DFT results

crystal & symmetry & theory & result \\
\hline
RbTlCl$_{2}$F$_{2}$ & Cmcm & r2SCAN+rVV10 & formation enthalpy -1.94 eV/atom \\
La$_{5}$PdSe$_{4}$ & I4/mmm & r2SCAN+rVV10 & abs. cross section per particle volume (small sphere in water, 400–700 nm) 24 μm²/μm³; abs. cross section per particle volume (small sphere in water, 700–1350 nm) 18 μm²/μm³ \\